Simulation summary

Sr2ZnGeS5 (space group #14) by r²SCAN → density 3.56 g/cm³, energy above competing phases 10 meV/atom, cohesive energy 4.12 eV/atom
Li2RuNbO6 (space group #13) by r²SCAN → density 4.71 g/cm³, energy above competing phases 31 meV/atom, cohesive energy 5.40 eV/atom